Formula & Space group & System & Method & Remark & Result \\
\hline
CuAsO4 & C2/c, monoclinic & point defect Cu(As)[0], 36-atom cell & DSH & - & net spin moment of the cell 4 μB; largest spin moment on one atom 1.022 μB \\
H6Cu3NiO6Cl2 & R-3m, rhombohedral & point defect V(Cu)[0], 36-atom cell, from the pure elements & r2SCAN+rVV10 & doubtful: it includes the strain energy of another functional's geometry & formation energy 2.9 eV \\